DFT results

Calculations on Be on C's site next to Ge on C's site in C [Fd-3m] (charge 0) with r²SCAN (remark: such values missed their lab check; one k-point can split like atoms by about 0.3 eV) yield an average change in carbon 1s binding energy from its perfect-crystal value for 3 atoms 1.7 Å from the defect center (initial-state approximation) of -1.04 eV, an average change in carbon 1s binding energy from its perfect-crystal value for 3 atoms 2.5 Å from the defect center (initial-state approximation) of -1.12 eV, an average change in carbon 1s binding energy from its perfect-crystal value for 3 atoms 2.7 Å from the defect center (initial-state approximation) of 0.64 eV, an average change in carbon 1s binding energy from its perfect-crystal value for 2 atoms 2.9 Å from the defect center (initial-state approximation) of -0.13 eV and an average change in carbon 1s binding energy from its perfect-crystal value for 3 atoms 3.2 Å from the defect center (initial-state approximation) of 0.44 eV. With r²SCAN, we obtain for the point defect Co_Si in 4H-silicon carbide (4H structure, charge state +1, at the silicon site coordinated by 4 carbon atoms at 1.89 to 1.90 Å) (remark: such values missed their lab check) a C 1s BE(defective) − BE(pristine), initial state only, 3-atom mean for the lower-valued of 2 kinds of site at 1.9 Å from the defect centre of 1.25 eV, a C 1s BE shift vs. defect-free bulk in the initial-state approximation (single atom 1.9 Å from the defect centre, higher-valued of 2 environments at this distance) of 1.29 eV and an average change in carbon 1s binding energy from its perfect-crystal value for 2 atoms 4.7 Å from the defect center (initial-state approximation) of 0.45 eV.